crystal & symmetry & system & method & remark & result \\
\hline
WGeSiO6 & P2 & +3% uniaxial strain along [001] & DFT-PBE & - & strain-induced change in total energy 1.789 meV/atom; uniaxial stress (tension positive) 1.358 GPa \\
TaWSe$_2$Te$_2$ & P3m1 & under biaxial strain of +3% in the (0001) plane & rev-vdW-DF2 & doubtful & strain-induced change in total energy 20.91 meV/atom \\
Ga$_5$AlN$_3$Sb$_3$ & Pm & +2% (010) biaxial strain, out-of-plane dimension fixed & MACE-MPA-0 (machine-learned potential) & - & strain-induced change in total energy 2.912 meV/atom; average in-plane stress (tensile positive) 0.975 GPa \\
HfZrNbN$_3$ & I4mm & under biaxial strain of -1% in the (110) plane & DFT-PBEsol & - & strain-induced change in total energy 5.217 meV/atom; average in-plane stress (tensile positive) -7.433 GPa \\
trigonal Te & P3121 & +3% biaxial strain in the (0001) plane & DFT (LDA) & - & strain-induced change in total energy 7.038 meV/atom; average in-plane stress (tensile positive) 1.134 GPa \\
ordered MoS$_{0.25}$Se$_{1.75}$ & P3m1 & -3.6% (0001) biaxial strain, out-of-plane dimension fixed & GFN1-xTB (tight binding) & doubtful: it relaxed to a cell whose proportions differ from the given one's by over 8% & strain-induced change in total energy 27.23 meV/atom; average in-plane stress (tensile positive) -6.501 GPa \\
cubic BaZrO3 & Pm-3m & +1.5% biaxial strain in the (001) plane & DFT-PBE & - & strain-induced change in total energy 6.285 meV/atom; average in-plane stress (tensile positive) 4.508 GPa \\
L10 TiGa & P4/mmm & [001] axis strained uniaxially by +2.4% & MACE-MPA-0 (machine-learned potential) & - & strain-induced change in total energy 3.025 meV/atom; uniaxial stress (tension positive) 2.607 GPa \\
ordered In$_{0.75}$Ga$_{0.25}$As & P-43m & [111] axis strained uniaxially by -0.8% & DFT-PBE & - & strain-induced change in total energy 0.417 meV/atom; uniaxial stress (tension positive) -0.603 GPa \\
ordered CdSe$_{0.75}$S$_{0.25}$ & Pm-3m & under biaxial strain of +2% in the (001) plane & DFT (LDA) & - & strain-induced change in total energy 7.619 meV/atom; average in-plane stress (tensile positive) 2.733 GPa \\
GaTe & - & sheet, +3% uniaxial strain in its plane, at right angles to a shortest lattice vector, other dimensions held & PET-MAD-S 1.6+D3(BJ) (machine-learned potential) & - & strain-induced change in total energy 5.919 meV/atom; uniaxial stress (tension positive) 1.736 N/m \\
beta-gallium(III) nitride & - & under biaxial strain of +2.4% in the (001) plane & DFT-PBEsol & - & strain-induced change in total energy 9.848 meV/atom; average in-plane stress (tensile positive) 5.714 GPa \\